According to PBEsol, the Rb_i (q = 0) defect in RbCaVCl6 (rubidium calcium vanadium chloride) [P312, #149] (27-atom supercell) has a total magnetic moment per cell of 7 μ_B and a max. atomic spin moment m_s of 2.100 μ_B.
At the r²SCAN+D3(BJ)-ATM level, Bi substituting for Te in AgAlTe2 [I-42d] (1 in 16) shows a total magnetic moment per cell of 1 μ_B and a max. atomic spin moment m_s of 0.257 μ_B.
According to r2SCAN, the Sb_V defect in MgVO3 (magnesium vanadium oxide) [Cmcm, #63] (substituted fraction x = 1/6) has a total magnetic moment per cell of 4 μ_B and a max. atomic spin moment m_s of 0.799 μ_B.
According to PBEsol, a neutral Al vacancy in a sheet of AlSCl (36-atom cell) (remark: doubtful) has a total magnetic moment per cell of 3 μ_B.
At the mBEEF level, Te substituting for Ir in IrN2 [P21/c] (1 in 16) (remark: doubtful) shows a total magnetic moment per cell of 0.002 μ_B and a max. atomic spin moment m_s of 0.000 μ_B.
At the r²SCAN+rVV10 level, the Mg_Nb (q = 0) defect (site 2 of 2) in MgZrNb2O8 (magnesium zirconium niobium oxide) [C2, #5] (24-atom supercell) shows a total magnetic moment per cell of 3 μ_B and a max. atomic spin moment m_s of 0.751 μ_B.
According to PBEsol, the H_i (q = 0) defect in KAcCl4 (potassium actinium chloride) [P4/mmm, #123] (24-atom supercell) has a total magnetic moment per cell of 1 μ_B and a max. atomic spin moment m_s of 0.869 μ_B.
At the r²SCAN+rVV10 level, substitutional vanadium on the magnesium site in cubic magnesium germanide (substituted fraction x = 1/32) shows a total magnetic moment per cell of 3 μ_B and a max. atomic spin moment m_s of 2.474 μ_B.
At the r2SCAN level, the Ga_Sn defect (site 2 of 2) in Sn2BiTaO6 (tin bismuth tantalum oxide) [R3, #146] (substituted fraction x = 1/8) shows a total magnetic moment per cell of 1 μ_B and a max. atomic spin moment m_s of 0.159 μ_B.
At the r2SCAN level, the Vac_I (q = 0) defect in ZrVI6 (zirconium vanadium iodide) [P-31m, #162] (24-atom supercell) (remark: not the ground state) shows a total magnetic moment per cell of 8 μ_B and a max. atomic spin moment m_s of 2.637 μ_B.
According to r²SCAN+D4, the Zn_C defect in CCuNS [P63mc, #186] (substituted fraction x = 1/8) has a total magnetic moment per cell of 2 μ_B and a max. atomic spin moment m_s of 1.050 μ_B.
At the N12 level, the Bi_Te defect (site 3 of 7) in MoSeTe7W3 [P3m1, #156] (substituted fraction x = 1/21) (remark: doubtful) shows a total magnetic moment per cell of 0.222 μ_B and a max. atomic spin moment m_s of 0.035 μ_B.
At the r2SCAN level, the As_Se defect (site 1 of 2) in Mo2Se2Te4V [P3m1, #156] (substituted fraction x = 1/8) shows a total magnetic moment per cell of 5.003 μ_B and a max. atomic spin moment m_s of 1.435 μ_B.
At the HSE06 level, the Bi_Sb defect in Ba3MnO9Sb2 [P-3m1, #164] (substituted fraction x = 1/4) shows a total magnetic moment per cell of 8 μ_B and a max. atomic spin moment m_s of 4.527 μ_B.
According to PBEsol, the Ta_Ga defect in hexagonal GaInO3 [P63/mmc, #194] (substituted fraction x = 1/6) (remark: doubtful: the k-mesh, or the interpolation on it, may be too coarse) has a total magnetic moment per cell of 0.183 μ_B and a max. atomic spin moment m_s of 0.040 μ_B.
At the PBEsol+SOC level, the W_In defect in CuInTe2 (copper indium telluride) [I-42d, #122] (dopant: W, 25%) (remark: doubtful: the moment doesn't fit the electron count, so bands are partly filled on this k-mesh) shows a total magnetic moment per cell of 0.854 μ_B, a max. atomic spin moment m_s of 0.578 μ_B and a largest orbital moment magnitude on any atom of 0.011 μ_B.
At the r²SCAN+D3(BJ) level, the Te_I defect in a sheet of ClI2Rh (substituted fraction x = 1/16) shows a total magnetic moment per cell of 1 μ_B and a max. atomic spin moment m_s of 0.398 μ_B.
According to LDA, the Nb_Si defect in CdI2-type silicon disulfide (dopant: Nb, 11.1%) (remark: doubtful) has a total magnetic moment per cell of 0.209 μ_B and a max. atomic spin moment m_s of 0.078 μ_B.
At the r2SCAN level, the V_N (q = 0) defect (3-fold site) in HN2P [P212121, #19] (32-atom supercell) shows a total magnetic moment per cell of 1 μ_B and a max. atomic spin moment m_s of 0.151 μ_B.
According to PBEsol, the Se_Br defect (2-fold site) in RbLaTl2Br6 (rubidium lanthanum thallium bromide) [R3, #146] (dopant: Se, 8.33%) has a total magnetic moment per cell of 1 μ_B and a max. atomic spin moment m_s of 0.261 μ_B.
According to PBEsol, the V_N (q = 0) defect (site 6 of 6) in InAl5N6 (indium aluminum nitride) [P3m1, #156] (48-atom supercell) (remark: doubtful) has a total magnetic moment per cell of 0.187 μ_B and a max. atomic spin moment m_s of 0.019 μ_B.
According to LDA, substitutional vanadium on the titanium site in HfZr2TiS8 (hafnium zirconium titanium sulfide) [P3m1, #156] (substituted fraction x = 1/4) has a total magnetic moment per cell of 1 μ_B and a max. atomic spin moment m_s of 0.998 μ_B.
According to r2SCAN, the N_O defect (site 1 of 2) in LiGaMn2O6 (lithium gallium manganese oxide) [R3, #146] (dopant: N, 16.7%) (remark: doubtful) has a total magnetic moment per cell of 5 μ_B and a max. atomic spin moment m_s of 2.628 μ_B.
According to LDA, the V_Hg (q = 0) defect (site 1 of 3) in Hg4Se3Te [Pmn21, #31] (32-atom supercell) (remark: doubtful: the moment doesn't fit the electron count, so bands are partly filled on this k-mesh) has a total magnetic moment per cell of 0.664 μ_B and a max. atomic spin moment m_s of 0.093 μ_B.